First-principles data

Crystal & Symmetry & System & Functional & Remark & Result & experiment \\
\hline
Ti$_2$AlN MAX phase(10-10) surface & - & t$_{film}$ = 7.7 Å & HSE06 & doubtful: it includes the strain energy of another functional's geometry & surface energy γ 2.81 J/m^2 & - \\
Ti3Ni4 & R-3 & Be substituting for Ni (14-fold site), 1 in 16 & r2SCAN & - & unit cell dimension a 11.18 Å; unit cell dimension c 4.994 Å; average nearest-neighbor distance at the 14-coordinate dopant site 2.704 Å; ΔV/V (per-atom volumes) 0.161 % & - \\
LaYSc$_6$ & P-6m2 & - & r2SCAN & - & D(E) averaged from about 0.4 eV below to about 0.4 eV above E$_F$ 1.608 states/eV per atom & - \\
BaAu$_2$Sn(10-10) surface & R-3m & t$_{film}$ = 8.2 Å & r2SCAN & - & electron work function 3.33 eV & - \\
Ca$_2$Pd$_6$Sb$_3$ & P-62m & - & PBEsol & - & average volume per atom 20.3 Å³ per atom & - \\
Y5Hf3N8 & R-3m & neutral N vacancy (next to 3 Hf and 3 Y), 32-atom cell & WC & - & D(E) averaged from about 0.4 eV below to about 0.4 eV above E$_F$ 0.227 states/eV per atom & - \\
Zr$_2$TiVTe$_8$ & C2/m & - & rev-vdW-DF2 & - & average volume per atom 27.6 Å³ per atom & - \\
SnGe$_4$SiN$_8$ & I-4 & neutral Si-on-Ge antisite defect ($\mathrm{Si_{Ge}}$), calculated in a cell of 28 atoms & HSE06 & - & mean radial displacement of the defect's first coordination shell (positive outward) -0.092 Å; maximum host-atom displacement 0.105 Å & - \\
zinc molybdate (ZnMoO$_4$) & P2/c & (001) surface plane, t$_{film}$ = 4.9 Å & HSE06 & - & calculated minimum direct band gap 4.938 eV & bulk ZnMoO4 (wolframite, P2/c): band gap 3.22 eV \\
Nb$_4$SeS & Imma & - & LDA & - & D(E) averaged from about 0.4 eV below to about 0.4 eV above E$_F$ 0.622 states/eV per atom & - \\
In$_7$PbO$_{12}$ & P1 & middle pair & MACE-MPA-0+D3(BJ) (machine-learned potential) & - & pair binding energy (negative = bound) 0.078 eV & - \\
Ba2LiAg3In3Ge & P-4m2 & - & r2SCAN & - & D(E) averaged from about 0.4 eV below to about 0.4 eV above E$_F$ 0.593 states/eV per atom & - \\
SrZrPdTe$_3$(010) surface & P2$_1$/m & t$_{film}$ = 8.2 Å & HSE06 & - & VBM depth below vacuum 4.79 eV & - \\
Ca$_3$Ga$_5$ & P2$_1$/m & Ge substituting for Ga ($\mathrm{Ge_{Ga}}$) (site 1 of 3), 1/20 substitution & N12 & - & D(E) averaged from about 0.4 eV below to about 0.4 eV above E$_F$ 0.380 states/eV per atom & - \\
TaCo$_2$NiSi$_5$ & P3m1 & - & TASK & - & calculated band gap E$_g$ 0.00 eV & - \\
Zr$_2$Cu$_2$Ga$_3$ & P2$_1$/m & neutral Ga-on-Zr antisite defect ($\mathrm{Ga_{Zr}}$) (9-fold site), 28 atoms per supercell, pure elements as reference & HSE06 & doubtful: it includes the strain energy of another functional's geometry & E$_f$ 3.13 eV & - \\